Simulation summary

compound; theory; closest C(ads)–Ru(surf) contact [Å]; closest N(ads)–Ru(surf) contact [Å]; d_max(C-N) within the adsorbate [Å]; r(C–C) within the adsorbate [Å]
CHNC(CH3)NC adsorbed on Ru(0001); rev-vdW-DF2; 2.03; 2.00; 1.37; 1.49